* Sc3SeS2 (Immm), (001) surface, 16.7 Å film: DFT (r2SCAN) density of states within about 0.2 eV of the Fermi level 0.643 states/eV per atom
* IrSiTi (P31m): PBEsol+DMFT largest lasting moment of a d shell in the paramagnet 0.153 μB, largest instantaneous moment of a d shell 1.592 μB
* Pt<sub>2</sub>S<sub>3</sub>Se<sub>5</sub>V<sub>2</sub> (Cm), Te substituting for S (Te<sub>S</sub>) (site 2 of 3), 1 in 6: PET-OMat-S+D3(BJ) (machine-learned potential) substitution energy 0.76 eV
* GeS<sub>3</sub>Si (P2<sub>1</sub>/c), 2D sheet, 2 layers: HISS calculated band gap 3.37 eV
* Sc3RuAg2, (110) film, about 9 Å thick (on the ordered crystal's own axes), with Cd for the outermost Ag: DFT (r2SCAN) density of states within about 0.2 eV of the Fermi level 0.793 states/eV per atom
* C<sub>2</sub>MoTaV (R3m), neutral Mo on the vanadium site (Mo<sub>V</sub>), 35-atom cell: DFT (r2SCAN) density of states within about 0.4 eV of the Fermi level 0.579 states/eV per atom
* C<sub>6</sub>Si<sub>5</sub>Sn (Pmm2), neutral vacant C site (VC) (site 1 of 4), 72-atom cell: DFT (r2SCAN) (remark: doubtful) net spin moment of the cell 0.149 μB, largest spin moment on one atom 0.010 μB
* ScIn2AlN4 (I-4), (100) surface, 9.6 Å film: DFT (r2SCAN) mean distance to the nearest neighbour 1.966 Å, distance between the film's outermost nuclei 9.069 Å, shortest distance between two atoms 1.796 Å
* Ga<sub>4</sub>IrLa<sub>2</sub>Pt<sub>3</sub> (C222), Zn substituting for Ga (ZnGa) (site 2 of 3), 1 in 12: DFT-PBEsol density of states within about 0.4 eV of the Fermi level 0.567 states/eV per atom
* As<sub>2</sub>NaPb<sub>2</sub>Rb (P3m1): hybrid DFT (HSE06) formation energy -0.35 eV/atom
* BeHgPb<sub>2</sub>S<sub>4</sub> (P-42m): DFT-PBEsol volume 25.7 Å³/atom
* PSb<sub>3</sub>Sn<sub>2</sub>Sr<sub>4</sub> (Cm): PET-OMat-S (machine-learned potential) formation energy -0.73 eV/atom
* Ge8SnSi (Cm): DFT (r2SCAN) formation energy 0.03 eV/atom
* C<sub>4</sub>Hf<sub>7</sub>Si<sub>2</sub>Zr (Cm): DFT (r2SCAN) bulk modulus 182 GPa
* AlInSrTe<sub>4</sub> (P4/nbm), (100) slab, 12.4 Å film: HSE12 calculated band gap 2.16 eV
* RhRu<sub>3</sub> (P6<sub>3</sub>/mmc), Cu substituting for Ru (CuRu), 1 in 18: vdW-DF2 (remark: doubtful: it includes the strain energy of another functional's geometry) substitution energy 0.44 eV
* CdHgMg<sub>2</sub>Se<sub>4</sub> (P3m1), (11-20) slab, 4.3 Å film: hybrid DFT (HSE06) mean distance to the nearest neighbour 2.528 Å, distance between the film's outermost nuclei 2.688 Å, shortest distance between two atoms 2.498 Å
* Al<sub>3</sub>As<sub>2</sub>Ga<sub>3</sub>P<sub>4</sub> (Cm), neutral vacant P site (VP) (site 2 of 4), 36-atom cell: DFT (r2SCAN) (remark: doubtful) net spin moment of the cell 0.185 μB, largest spin moment on one atom 0.017 μB
* MoP, (110) film, about 8 Å thick, with As for the outermost P: DFT-PBEsol work function 4.46 eV
* CuAu11Si2 (Immm), middle pair: hybrid DFT (HSE06) density of states within about 0.4 eV of the Fermi level 0.265 states/eV per atom
* Cu2GeS2Te (Imm2): r²SCAN+rVV10 volume 20.6 Å³/atom
* Mo<sub>2</sub>Se<sub>8</sub>VW (Pmm2), neutral H at an interstitial site (H<sub>i</sub>), 24-atom cell, from the pure elements: optB88-vdW formation energy -0.10 eV
* Co<sub>2</sub>Ni<sub>8</sub>Pt (C2/m): DFT (r2SCAN) density of states within about 0.4 eV of the Fermi level 1.028 states/eV per atom, spin polarisation near the Fermi level -71.93 %, largest spin moment on one atom 2.015 μB
* Pd2CuIn (P4/mmm), Co substituting for Cu, 1 in 8: DFT (LDA) net spin moment of the cell 1.627 μB, largest spin moment on one atom 1.655 μB